Calculated properties

With r2SCAN+rVV10 on rev-vdW-DF2 geometries, we obtain for an ordered monolayer of the sulfonic acid C10H5F17O3S (R-SO3H → RSO3* + H*, R = 1H,1H,2H,2H-perfluorodecyl, H* on a surface anion) on bare w-ZnO(10-10) (1.99 molecules/nm², 1 per cell) (remark: this kind of calculation missed its lab check; such changes were mostly too negative) a change in work function on coating (the step in the vacuum level, with no band bending) of 0.88 eV. Calculations on an O atom (bonded to 3 Ga and 1 Zn; 3.04 Å from the defect) at an O vacancy with one H 3.5 Å away (charge -1; as H on metal; the missing O was bonded to 1 In and 3 Zn; the metals nearest to the vacant site are In at 1.6 Å, In at 1.8 Å, Zn at 2.0 Å, Zn at 3.6 Å and In at 3.9 Å) in amorphous InGaZnO4 generated with a cooling rate of 270 K/ps with r²SCAN (remark: such values missed their lab check; a learned potential made the glass; metals trap two of the electrons, and in HSE06 such forms are almost never as stable as charge +1; includes a lasting rearrangement of the glass) yield a quadrupole coupling C_Q of ¹⁷O of -3.38 MHz and a field-gradient asymmetry η of 0.29. With RPBE//rev-vdW-DF2, we obtain for Al(C2H5)3Cl adsorbed on Al-terminated D023-ZrAl3(110) (remark: the same calculation in rev-vdW-DF2 missed its lab check) a formation energy (against Al(s), CH4(g), HCl(g) and H2(g)) of 3.47 eV. With PBEsol on r2SCAN+rVV10 geometries, we obtain for rock-salt CaO with 1 Ba for Ca in 16 formula units (stress-free, space group Im-3m, pseudocubic axes a ≤ b ≤ c) (remark: this method missed its lab check) an optical permittivity along a of 3.90, an optical permittivity along b of 3.90 and an optical permittivity along c of 3.90.